Calculated properties

Compound  Symmetry  System  experiment  Method  Remark  Result
vanadium iridium germanide V6IrGe  Pm-3, #200  -  -  GGA-PBEsol  -  lowest optical phonon frequency at Γ (imaginary shown as negative) 145.3 cm-1
intermetallic Au3Ag2  C2/m, #12  +2.4% biaxial strain in the (001) plane  -  GGA-PBEsol  -  calculated electronic band gap 0.00 eV
radium lanthanum bismuth oxide Ra2LaBiO6  R-3, #148  -  -  PET-MAD-S 1.6 (machine-learned potential)  doubtful: the cell is unstable against strain in DFT  polycrystalline shear modulus in the Voigt-Reuss-Hill approximation 53.59 GPa; VRH Young's modulus 138.7 GPa; stiffness matrix element C11 194.2 GPa; stiffness matrix element C12 78.70 GPa; stiffness matrix element C13 77.38 GPa; stiffness matrix element C33 157.3 GPa
magnesium zinc selenide MgZnSe2  P3m1, #156  -2% uniaxial strain along [0001]  -  MACE-MPA-0 (machine-learned potential)  -  energy difference ΔE with respect to the unstrained lattice 2.228 meV atom⁻¹; stress along the uniaxial loading direction (positive for tension) -1.362 GPa
HgZnSSe  R3m, #160  -1.5% biaxial strain in the (0001) plane  -  r²SCAN  without LO-TO splitting  top zone-centre optical mode 299 cm-1
La2InS4Cl  C2/m, #12  -  -  mBEEF  -  mh* (harmonic average over directions) 0.616 mₑ
niobium molybdenum silicide NbMo4Si  Amm2, #38  +2% uniaxial strain along [001]  -  r²SCAN  -  distance from Si to its farthest first-shell neighbor 3.215 Å; mean transverse normal strain -0.658 %
intermetallic MnCo  Pmma, #51  -  -  optB88-vdW  -  magnetization M 0.00 μB per atom
hafnium vanadium boride HfV2B6  P6/mmm, #191  -  -  HSE  without LO-TO splitting  top zone-centre optical mode 1011 cm-1
titanium iridium nickel silicide Ti3Ir2NiSi3  P-62m, #189  -  -  GGA-PBEsol  -  lowest optical phonon frequency at Γ (imaginary shown as negative) 86.13 cm-1
lanthanum platinum germanide LaPtGe  P6_3/mmc, #194  -  LaPtGe (tI12 (LaPtSi type), I41md): band gap 0 eV (a metal, no gap)  HSE03+SOC  -  calculated electronic band gap 0.00 eV
CsSrH2F  P4/mmm, #123  -  -  PET-MAD-S 1.6+D3(BJ) (machine-learned potential)  -  volume per atom 22.0 Å³/atom
intermetallic Ba3Bi2  R-3, #148  -  -  r²SCAN  without LO-TO splitting  top zone-centre optical mode 105 cm-1
chalcopyrite zinc silicon diphosphide  I-42d, #122  +1% biaxial strain in the (001) plane  -  MACE-MPA-0+D3(BJ) (machine-learned potential)  -  volume per atom 19.1 Å³/atom
potassium lithium magnesium selenide KLiMgSe2  I-4m2, #119  -  -  TM  -  volume per atom 24.2 Å³/atom
CaMgAgY  F-43m  -  -  HSE  -  volume per atom 26.8 Å³/atom